First-principles data

crystal & system & method & remark & result \\
\hline
4-atom manganese cluster on the (111) surface of iridium & no chemical reaction with the support & PBEsol & the same calculation in r2SCAN+rVV10 missed its lab check & ΔE(upright or heaped − flat-lying) 1.98 eV \\
CH$_3$N(CH$_2$)CH$_2$CH$_2$N(ads) → CH$_2$N(CH$_2$)CH$_2$CH$_2$N(ads) + H(ads) on Al-terminated Ni$_2$Al$_3$(10$\bar{1}$1) & - & rev-vdW-DF2 & - & length of the breaking C-H bond in the transition state 1.56 angstrom; ν$_{imag}$ of the transition state (magnitude, slab frozen) 1383 cm⁻¹; transition-state net Bader charge of the adsorbate -3.41 e; change in forward activation energy on including zero-point energy -0.22 eV \\